DFT results

| compound | space group | case | experimental value | functional | remark | result |
|---|---|---|---|---|---|---|
| monoclinic Cu$_8$Y$_3$Mg | No. 8 | V$_{Cu}$[0] defect (site 4 of 4), supercell of 36 atoms | - | PBEsol | - | density of states within about 0.4 eV of the Fermi energy 0.609 states/eV per atom |
| orthorhombic AuCu$_5$Co$_4$Hf$_6$ | No. 38 | - | - | r²SCAN+rVV10 | doubtful: it includes the strain energy of another functional's geometry | heat of formation -0.22 eV/atom |
| tetragonal Al$_3$Pd$_4$La$_2$Si | No. 115 | Pt$_{Pd}$ defect (site 2 of 3), sublattice concentration 1/16 | - | r2SCAN | - | substitution energy -0.68 eV |
| tetragonal PdNb$_2$Si$_2$(100) | No. 127 | thickness t = 12.8 Å | - | PBEsol | - | surface formation energy 2.62 J/m^2 |
| triclinic AgTiF$_6$ | No. 2 | Ag$_{i}$[0] defect, supercell of 32 atoms | - | r²SCAN+D3(BJ)-ATM | - | total magnetization of the cell 3 μ_B; highest spin moment of any atom 0.584 μ_B |
| In2Te | Cmcm | (010) surface, 6.5 Å film | - | PBEsol | - | density of states within about 0.2 eV of the Fermi energy 0.357 states/eV per atom |
| monoclinic ordered Sr$_2$ZnSb$_{0.5}$P$_{1.5}$ | No. 8 | - | - | BEEF-vdW | doubtful: it includes the strain energy of another functional's geometry | enthalpy of mixing ΔH$_{mix}$ from the Ibam end members Sr$_2$ZnSb$_2$ and Sr$_2$ZnP$_2$ 25.79 meV/atom |
| tetragonal AlN(110) | No. 136 | thickness t = 5.6 Å | AlN (P63mc): ionisation energy 9.5 eV (air-exposed epitaxial film, unchanged after sputter and anneal, synchrotron ARUPS) | HSE06 | - | IP 6.72 eV |
| CdCo2F6 | P-31m | (10-11) surface, 13.2 Å film | - | HSE06 | - | highest spin moment of any atom 2.735 μ_B |
| tetragonal Sc$_5$As$_4$Se | No. 87 | - | - | r²SCAN-L | - | calculated band-gap energy 0.00 eV |
| orthorhombic ZnCd$_2$SeTe$_2$(100) | No. 36 | thickness t = 6.6 Å | - | rMS-RPBEl | doubtful: it includes the strain energy of another functional's geometry | surface formation energy 0.16 J/m^2 |
| cubic Rh$_3$Cr(311) | No. 221 | thickness t = 6.8 Å | - | PBEsol | - | surface formation energy 2.98 J/m^2 |
| tetragonal CrV$_8$(101) | No. 139 | thickness t = 5.6 Å | - | PBEsol | - | work function 3.87 eV |
| orthorhombic Cu$_2$GeS$_2$Se(010) | No. 44 | thickness t = 16.8 Å | - | HSE06 | doubtful: it includes the strain energy of another functional's geometry | surface formation energy 0.30 J/m^2 |
| orthorhombic ordered Cs$_{0.5}$K$_{0.5}$C(010) | No. 62 | thickness t = 14.6 Å | - | PBEsol | - | IP 3.38 eV |
| tetragonal AuInBaGe$_2$ | No. 107 | - | - | rev-vdW-DF2 | - | density of states within about 0.4 eV of the Fermi energy 0.364 states/eV per atom |